DFT results

1. Cd2As2O5 (space group P-3m1): PBE+D3(BJ) D_calc 6.376 g/cm3, average nearest-neighbor distance 2.225 angstrom, cell parameter a 3.273 angstrom, c-axis length 12.77 angstrom, mean distance d_avg of the 6 nearest atoms from the As site 2.237 angstrom
2. ScGaN2 (space group P3m1), ε_biax = +4.5% in the (11-20) plane: LDA E_strained − E_unstrained 40.96 meV per atom, average in-plane stress (σ_xx + σ_yy)/2 (tensile > 0) 11.73 GPa
3. SrCu2Al2O6 (space group I4/mcm): MACE-MPA-0 (machine-learned potential) E_f -1.9 eV atom⁻¹
4. B2NP (space group R3m): GGA-PBE compression modulus 207 GPa